compound & system & functional & remark & E$_{mix}$ (reference: WMoTe$_{4}$ and WMoS$_{4}$ sheets of the same type) [meV per atom] \\
\hline
WMoTe$_{2}$S$_{2}$ & 2D sheet & optB88-vdW & doubtful: it includes the strain energy of another functional's geometry & -70.50 \\
WMoTe$_{3}$S & 2D sheet & PET-OMAD-S (machine-learned potential) & - & -23.77 \\
WMoTeS$_{3}$ & 2D sheet & SevenNet-l3i5 (machine-learned potential) & - & 45.62 \\